{"compound": "La,H-codoped monoclinic HfO2 (P21/c) with La on 6.25% of cation sites and H on 3.12% of anion sites", "system": "cell and ions relaxed to zero stress, single Hf30La2O62H2 SQS cell", "method": "r²SCAN+rVV10", "remark": "not checked against measurements", "theoretical electronic band gap (counting any defect levels) [eV]": 4.6}